{"compound": "thermal ALD of Rh on Rh(211) from Rh(CH2CHCH2)3, then O3, then H2", "system": "doses: 10 Pa for 2 s then 100 Pa for 10 s then 100 Pa for 10 s, with 5 s purges", "method": "a mean-field microkinetic model on optB88-vdW//rev-vdW-DF2 (worse than guessing on published processes)", "remark": "this model missed its lab check; every site acts as a step edge in the model; the precursor already loosens a ligand as it lands; the model has no sink for the precursor's carbon, so any that stays limits growth; self-limited growth", "net Rh loading per cycle at T = 100 °C [atoms/nm²]": 0.90, "net Rh loading per cycle at T = 300 °C [atoms/nm²]": 1.9, "net Rh loading per cycle at T = 400 °C [atoms/nm²]": 1.8}